First-principles data

At the MACE-MPA-0 (machine-learned potential) level, a neutral vanadium vacancy (site 4 of 4) in C4GaV8 (P-1) (26-atom cell, from the pure elements) shows a defect formation energy of 3.55 eV. According to rVV10, phosphorus at the platinum position in PtTe (R-3m) (1 in 14) has a near-Fermi-level density of states (DOS, window half-width ≈ 0.4 eV) of 0.536 states/eV per atom. At the r2SCAN meta-GGA level, IrPtTe6 (R-3) shows an E_form of -0.21 eV/atom. According to GGA-PBEsol, the (101) surface of CuSn4 (P4/nbm) (6.4 Å film) has a vacuum work function of 4.18 eV. At the r2SCAN meta-GGA level, the (001) facet of GeO2 (Pnma) (12.2 Å film) shows an IP of 7.48 eV. At the HSE06 hybrid DFT level, the (100) facet of AuCuSi2Sr (I-4m2) (8.5 Å film) shows a near-Fermi-level density of states (DOS, window half-width ≈ 0.2 eV) of 0.315 states/eV per atom. At the HSE06 hybrid DFT level, the (110) facet of FeRuScZr (F-43m) (8.9 Å film) (remark: doubtful: it includes the strain energy of another functional's geometry) shows a surface energy σ of 1.39 J/m2. According to r2SCAN meta-GGA, the (001) surface of Ti2AlO5 (Cmcm) (4.8 Å film) has an average nearest-neighbor distance of 1.811 Å, a film thickness measured between the outermost atomic centers of 2.969 Å and a minimum nearest-neighbour distance of 1.716 Å. At the optB86b-vdW level, neutral antisite gold on the indium sublattice in AuCu4In (F-43m) (24-atom cell) shows a near-Fermi-level density of states (DOS, window half-width ≈ 0.4 eV) of 0.330 states/eV per atom. At the GGA-PBEsol level, the (100) facet of InPtRhSc (I-4m2) (8.5 Å film) shows a surface energy σ of 1.64 J/m2. According to HSE06 hybrid DFT, Al3Ge2MnY3 (P-62m) (remark: not the ground state) has a near-Fermi-level density of states (DOS, window half-width ≈ 0.4 eV) of 0.344 states/eV per atom, a spin polarisation near the Fermi level of 3.95 % and a highest spin magnetic moment among all atomic sites of 3.780 Bohr magnetons. According to r2SCAN+D3(BJ)-ATM, Bi substituting for As (site 2 of 6) in In3Ga5P2As6 (Cm) (1 in 18) has a substitution energy E_sub of 1.13 eV.